Computed values

DFT (PBEsol) predicts that interstitial C next to a vacancy of Sc in Al2Sc (Fd-3m) (in a hole beside the vacant site) (remark: not checked against measurements) has a formation energy relative to that of another arrangement of the same pair of -0.07 eV, a formation energy relative to the most stable C site in the extreme Al-rich limit, where a native defect has zero formation energy of 1.10 eV, a formation energy relative to the most stable C site in the extreme Sc-rich limit, where a native defect has zero formation energy of 3.01 eV and a relative formation energy of C (most stable site = 0) at chemical potentials midway between the two limits of 2.05 eV.